An O atom (bonded to 2 In and 1 Ga at 1.81 to 2.21 Å) in a-InGaZnO4 at a low density of 4.75 g/cm³ (no defects, quench #1) was studied in LAK on r²SCAN geometries (remark: such values missed their lab check; a learned potential made the glass; the sign means little, as η is near 1), where its quadrupole coupling C_Q of ¹⁷O equals -5.24 MHz.